{"formula": "MgCu2-type Pt2Sr (111) surface", "xc": "r2SCAN meta-GGA", "WF [eV]": 2.67}
{"formula": "Pt2Si3 (platinum silicide)", "sg": "#194", "case": "(10-10) surface plane", "xc": "r2SCAN meta-GGA", "WF [eV]": 4.93}
{"formula": "Mg-Pd-Ga compound Mg7Pd2Ga2", "sg": "#12", "case": "(100) surface plane", "xc": "r2SCAN meta-GGA", "WF [eV]": 3.75}
{"formula": "Ta8Ir", "sg": "R-3", "case": "(10-10) surface", "xc": "r2SCAN meta-GGA", "WF [eV]": 4.74}
{"formula": "Co-Pt compound Co4Pt", "sg": "#11", "case": "(102) surface plane", "xc": "r2SCAN+rVV10", "WF [eV]": 4.92}
{"formula": "V2Rh5Ge (vanadium rhodium germanide)", "sg": "#123", "case": "(110) surface plane", "xc": "r2SCAN meta-GGA", "WF [eV]": 4.26}
{"formula": "Pd-Ag compound Pd7Ag2", "sg": "#162", "case": "(2-1-12) surface plane", "xc": "RPBE", "WF [eV]": 4.68}
{"formula": "Ta2CrRe", "sg": "Fm-3m", "case": "(331) surface, no spin", "xc": "r2SCAN meta-GGA", "WF [eV]": 4.36}
{"formula": "MnPtZn2", "sg": "Fm-3m", "case": "(331) surface", "xc": "r2SCAN meta-GGA", "WF [eV]": 4.32}
{"formula": "CsCu4S3", "sg": "P4/mmm", "case": "(101) surface", "xc": "r2SCAN meta-GGA", "WF [eV]": 3.66}
{"formula": "YIn2Pb", "sg": "P4/mmm", "case": "(101) surface", "xc": "r2SCAN meta-GGA", "WF [eV]": 3.85}
{"formula": "TiMoGe (titanium molybdenum germanide)", "sg": "#62", "case": "(210) surface plane", "xc": "r2SCAN meta-GGA", "WF [eV]": 4.50}
{"formula": "Y3AgN (yttrium silver nitride)", "sg": "#74", "case": "(130) surface plane", "xc": "r2SCAN meta-GGA", "WF [eV]": 2.78}
{"formula": "ScZr4N4", "sg": "C2/m", "case": "(201) surface", "xc": "r2SCAN meta-GGA", "WF [eV]": 3.10}
{"formula": "Pd5InAs", "sg": "P4/mmm", "case": "(112) surface", "xc": "r2SCAN meta-GGA", "WF [eV]": 4.73}
{"formula": "γ-titanium aluminide (101) surface", "sg": "#123", "xc": "r2SCAN meta-GGA", "WF [eV]": 4.35}
{"formula": "AlB2-type Ni2Th (11-22) surface", "case": "spin polarization neglected", "xc": "r2SCAN meta-GGA", "WF [eV]": 3.33}
{"formula": "Rh-Ga compound Rh5Ga6", "sg": "#71", "case": "(001) surface plane", "xc": "r2SCAN meta-GGA", "WF [eV]": 4.70}
{"formula": "Y4As3 (yttrium arsenide)", "sg": "#166", "case": "(0001) surface plane", "xc": "r2SCAN+rVV10", "WF [eV]": 4.00}
{"formula": "Hf3InN (hafnium indium nitride)", "sg": "#63", "case": "(010) surface plane", "xc": "r2SCAN meta-GGA", "WF [eV]": 4.81}
{"formula": "Zr-Pt-Cu compound ZrPt2Cu", "sg": "#59", "case": "(001) surface plane", "xc": "r2SCAN meta-GGA", "WF [eV]": 4.83}
{"formula": "Sc-Mn-Co compound Sc2Mn3Co", "sg": "#63", "case": "(110) surface plane", "xc": "r2SCAN meta-GGA", "WF [eV]": 3.44}
{"formula": "Zr2Nb2C3 (zirconium niobium carbide)", "sg": "#12", "case": "(31-1) surface plane", "xc": "r2SCAN meta-GGA", "WF [eV]": 3.77}
{"formula": "LiRh2Bi", "sg": "Fm-3m", "case": "(110) surface", "xc": "r2SCAN meta-GGA", "WF [eV]": 4.22}